First-principles data

According to r2SCAN with HSE06 band edges, the W$_\text{Sb}$ defect in Mg$_2$GaSbN$_4$ [Pmn2$_1$] (in equilibrium with the phases into which the crystal would decompose) (remark: further charges may be stable) has an E$_{form}$ (E$_F$ at midgap) of 0.45 eV.